When the arsenic–phosphorus complex (As_{Si}–P_{Si}) in alpha-quartz SiO2 (No. 154) (charge -1, spin 1/2, about C1 symmetry, nucleus: O with 1 Si at 1.58 Å and 1 As at 2.07 Å, 2.07 Å from the atom with the most spin) is calculated with r2SCAN on HSE06 geometries (remark: this charge is never the stable one; in a test radical the isotropic part was over 25% off the all-electron value), the isotropic ¹⁷O hyperfine coupling a is -5.81 MHz and the axial ¹⁷O hyperfine coupling b (A∥ = a + 2b) is -9.95 MHz.